Simulation summary

- Br6InSnV [P312], Hg substituting for In, 1 of 6 replaced: PBEsol total magnetization of the cell 11 Bohr magnetons, highest spin moment of any atom 1.901 Bohr magnetons
- La5Pt2Sn [Fmmm], Y substituting for La (3-fold site), 1 of 20 replaced: v2-sregTM mean density of states in a window of roughly ±0.4 eV centred on EF 1.061 states/eV per atom
- chalcopyrite copper indium telluride: r2SCAN cell length a 6.228 angstrom, c lattice constant 12.48 angstrom; vs lab value: a = 6.179, c = 12.365 Å (chalcopyrite, 298 K)
- InRh4Sn6 [I-42m], (001) surface, 4.8 Å thick layer: r2SCAN work function Φ 4.7 eV
- Cu2SnS3 [Cc], Pb substituting for Cu (site 2 of 2), 1 in 12: MACE-MPA-0 (machine-learned potential) substitution energy E_sub 0.9 eV
- B2BaRh2 [I4/mmm], (101) surface, 7.3 Å thick layer: HSE06 work function Φ 3.8 eV
- Y3Ag3Si2Ge [P-62m]: PBEsol formation energy per atom -0.7 eV atom⁻¹
- CaAuZn2Ge [I4mm], neutral Au vacancy, 25-atom cell: HSE06 mean density of states in a window of roughly ±0.4 eV centred on EF 0.279 states/eV per atom
- Mg2Pd9Ta [P4/mmm], neutral Pd-site vacancy (site 1 of 4), relative to the pure elements, supercell of 24 atoms: r2SCAN+SOC (remark: doubtful: it includes the strain energy of another functional's geometry) ΔEf 1.9 eV
- lithium ytterbium oxide (LiYbO2), film with its surfaces parallel to the (001) planes, roughly 7 angstroms thick: WC mean density of states in a window of roughly ±0.2 eV centred on EF 1.926 states/eV per atom
- Al2O3 [Cmc21], (100) surface, 19.4 Å film: PBEsol electron affinity χ 6.8 eV; vs lab value: Al2O3 (amorphous): electron affinity 3 eV
- Fe4MnNiPd2 [P4/mmm]: PBEsol magnetic moment 1.9 μ_B/atom
- PbS4Sn2Zn [Cm], neutral Sn-site vacancy (3-fold site), relative to the pure elements, supercell of 32 atoms: PBEsol ΔEf 1.8 eV
- ordered In0.2Ga0.8P [I-4m2]: HSE06 calculated minimum direct energy gap 2.230 eV
- HfMoN [P3m1], neutral N-site vacancy, relative to the pure elements, supercell of 27 atoms: PBEsol (remark: doubtful) ΔEf 3.1 eV
- N6NbTi3Zr2 [P3m1], Sn substituting for Zr (site 1 of 2), 1 of 8 replaced: r2SCAN cell length a 3.096 angstrom, c lattice constant 15.30 angstrom, mean dopant–neighbour distance over the 6 closest atoms 2.223 angstrom, atomic volume change ΔΩ/Ω0 0.419 %
- S4Te2VZr2 [Cm], free-standing 2D crystal, 2-layer: rVV10 (remark: doubtful) work function Φ 5.5 eV
- BrIO2Y2 [P4mm], free-standing 2D crystal, 2-layer: HSE12 calculated minimum direct energy gap 5.199 eV, orientationally averaged effective hole mass (harmonic average) 0.456 m0
- AlAs3Ni12 [P4/mmm]: LDA (remark: doubtful: it includes the strain energy of another functional's geometry) formation energy per atom -0.3 eV atom⁻¹
- Al2CTa3 [P4132], Cd substituting for Al, dopant: Cd, 6.25%: r2SCAN cell length a 7.070 angstrom, mean dopant–neighbour distance over the 12 closest atoms 2.901 angstrom, atomic volume change ΔΩ/Ω0 0.476 %
- MgSn5Te6 [C2/m], (010) surface, 13.2 Å thick layer: r2SCAN calculated minimum direct energy gap 0.825 eV
- Al2Ni2Zn [P-3m1], neutral Ni-site vacancy, relative to the pure elements, supercell of 30 atoms: AM05 (remark: doubtful: it includes the strain energy of another functional's geometry) ΔEf 1.8 eV
- Cu3GaZr2 [Fmmm]: PET-OMat-S (machine-learned potential) formation energy per atom -0.3 eV atom⁻¹
- NaRbS [P4/nmm], (100) surface, 4.7 Å thick layer: HSE06 calculated band gap 2.2 eV